{"compound": "KBaBi", "space_group": "F-43m", "method": "GGA-PBEsol", "effective mass of electrons [mₑ]": 0.18}
{"compound": "Cs2VBr4I2", "space_group": "I4/mmm", "method": "vdW-DF-C09", "remark": "doubtful: it includes the strain energy of another functional's geometry", "formation enthalpy [eV per atom]": -1.63}